Q: What does PBEsol give for a neutral vacancy on the arsenic sublattice (V_{As}) (site 1 of 3) in In4NAs3 [P2_1] (supercell size: 32 atoms, reference: pure elements)?
A: The defect formation enthalpy ΔH_f is 1.01 eV.

Q: What does r²SCAN give for a neutral vacancy on the silicon sublattice (V_{Si}) in Y6Si2PTe3 [C2/m] (supercell size: 36 atoms, reference: pure elements)?
A: The defect formation enthalpy ΔH_f is 2.56 eV.